crystal; space group; case; functional; remark; result
Mg2Cd3STe4(010) surface; Cm, no. 8; film 6.7 angstroms in thickness; HISS+SOC; -; calculated min. direct gap 2.847 eV
Co2Cu2Ni3; P-1; -; DFT (PBEsol); -; magnetic moment per atom 0.70 μ_B/atom
NaNpCO5; Pmn21; neutral O vacancy (site 4 of 4), 32-atom cell; r²SCANh; doubtful; calculated widest DOS gap near the Fermi level EF 3.080 eV
TaSn3S6Se2; Pm; sheet, 2 layers; r²SCAN-L; doubtful; E_vac − EF 5.31 eV
VRu3Ge2; P4/mmm, no. 123; -; DFT (PBEsol); without LO-TO splitting; top zone-centre optical mode 310 1/cm
Ga5Al3N6As2; P3m1, no. 156; S dopant on an As site (next to 4 Ga), 1-in-6 replacement; r2SCAN meta-GGA; -; ΔE_sub -2.33 eV
Pt2CuZn; P4/mmm, no. 123; Al dopant on a Zn site, 1-in-8 replacement; HSE06 hybrid DFT; doubtful: the average over energy may be far from the value at the Fermi level itself, and can even change the other way; N(E) within ~0.4 eV of EF 0.273 states/eV per atom
V3WMo4; P4/mmm, no. 123; neutral vanadium vacancy defect (site 2 of 3), 32-atom supercell, elemental reference states; r²SCAN+SOC; -; E_form 4.10 eV
Y3GeTe2; P-3m1, no. 164; -; r2SCAN meta-GGA; -; N(E) within ~0.4 eV of EF 0.322 states/eV per atom
AuAl; P4/nmm; (001) surface, 21.0 Å film; r²SCAN+D4; -; N(E) within ~0.2 eV of EF 0.242 states/eV per atom
TiRu5Al4; P4/mmm, no. 123; neutral Ru on the Al site (site 1 of 2), 40-atom supercell, elemental reference states; r2SCAN meta-GGA; doubtful; E_form 2.25 eV
TaSn3S4Se4; Pm; sheet, 1 layer; HSE06+D3(BJ); doubtful; N(E) within ~0.2 eV of EF 0.192 states/eV per atom
In4TeSe2S; P2/m, no. 10; -; r²SCAN+D3(BJ); -; CBM effective mass 0.13 m₀
LaPtInGa2(100) surface; P4/nmm, no. 129; film 4.4 angstroms in thickness; optB88-vdW; doubtful: it includes the strain energy of another functional's geometry; specific surface energy 1.04 J/m2
BaAuZnIn(11-20) surface; R3m, no. 160; film 9.1 angstroms in thickness; optPBE-vdW; -; N(E) within ~0.2 eV of EF 0.548 states/eV per atom
Li3AlCu12; Im-3m, no. 229; -; vdW-DF3-opt1; -; calculated electronic band gap 0.00 eV
Ge2Si3; C2/c; (110) surface, 9.3 Å film, hydrogen-capped; HSE06 hybrid DFT; -; IP 5.12 eV
Hf2ZrSnS8; C2/m, no. 12; two-dimensional crystal, N = 3 layers; r²SCAN+D3(BJ); -; IP 6.81 eV
Ca10N4SeS3; P1, no. 1; -; HSE06 hybrid DFT; -; volume per atom 21.0 A^3/atom
SrMg2In9; P4/mmm, no. 123; neutral Mg on the In site (site 4 of 4), supercell size: 24 atoms; HSE12s; -; N(E) within ~0.4 eV of EF 0.383 states/eV per atom
Ge2SiC; Pm, no. 6; P dopant on a Si site (next to 3 C), 1-in-6 replacement; r2SCAN meta-GGA; -; ΔE_sub 1.69 eV
TaMo2SeS5; Cm, no. 8; -; r²SCAN+D3(BJ); -; "volumetric mass density 6.052 g/cm3; average nearest-neighbor distance ⟨dNN⟩ 2.424 Å; lattice constant a 16.93 Å; b lattice parameter 3.257 Å; unit-cell parameter c 6.373 Å; conventional unit cell angle β 107.0 degrees"
LaPdZn; Pnma, no. 62; Li dopant on a Zn site, 1-in-8 replacement; r2SCAN meta-GGA; -; N(E) within ~0.4 eV of EF 0.635 states/eV per atom
tetragonal germanium dioxide; -; Sn dopant on a Ge site, 1-in-16 replacement; r2SCAN meta-GGA; -; ΔE_sub 0.45 eV
KH2NiPO5; Pmn21; (100) surface, 8.3 Å film; r2SCAN meta-GGA; -; specific surface energy 0.60 J/m2
Co2InSn2Pb; Cmmm, no. 65; -; vdW-DF-cx; doubtful: it includes the strain energy of another functional's geometry; formation energy per atom 0.08 eV per atom
In5NAs3Sb; R3m, no. 160; -; PET-OMAD-S (machine-learned potential); -; formation energy per atom 0.03 eV per atom
TaAlB(100) surface; Cmcm, no. 63; film 9.9 angstroms in thickness; HISS; -; N(E) within ~0.2 eV of EF 0.420 states/eV per atom
B20 PdAl(110) surface; -; film 6.9 angstroms in thickness; r2SCAN meta-GGA; -; E_vac − EF 4.64 eV
seligmannite CuPbAsS3; -; neutral As on the S site (site 4 of 4), supercell size: 24 atoms; SCAN+rVV10; -; "net magnetic moment of the simulation cell (spin only) 0.942 Bohr magnetons; maximum spin magnetic moment on a single atom 0.184 Bohr magnetons"
Ta3V2N5; P-6m2, no. 187; neutral Ta vacancy defect (site 1 of 2), supercell size: 40 atoms; rev-vdW-DF2; -; N(E) within ~0.4 eV of EF 0.225 states/eV per atom
RuTlOCl4; C2/m, no. 12; -; r2SCAN meta-GGA; -; N(E) within ~0.2 eV of EF 0.353 states/eV per atom